Calculated properties

Formula, Symmetry, Case, Theory, Remark, Result
4H-silicon carbide, P63mc, "defect pair of scandium incorporated on the silicon sublattice and boron incorporated on the silicon sublattice (Sc(Si)–B(Si)), 4H polytype, charge 0, on the Si site with 4 C at 1.88 to 1.89 Å, atom: B with 4 C at 1.61 to 1.84 Å, part of the defect", PBEsol ΔSCF on r²SCAN geometries, "such values missed their lab check, which had only other elements", B 1s BE shift referenced to the boron-on-silicon defect with charge -1 0.69 eV
h-boron nitride, P63/mmc, "defect pair of a nitrogen monovacancy and antisite boron on the nitrogen sublattice (V(N)–B(N)), at the measured lattice, charge +1, atom: B with 2 N at 1.37 to 1.38 Å, 1.6 Å from the defect", PBEsol ΔSCF on r²SCAN geometries, "such values missed their lab check, which had only other elements", "EB(B 1s) − EB(B 1s, perfect crystal) 1.83 eV"